Simulation summary

three-coordinated O vacancy next to La and Sr dopants in the polar phase of HfO2 (Δμ(O) = −2 eV) was studied in r²SCAN (Freysoldt), where its thermodynamic trap depth for the first electron equals 1.30 eV, its E_relax for the first trapped electron equals 0.840 eV and its binding energy E_bind equals 2.86 eV.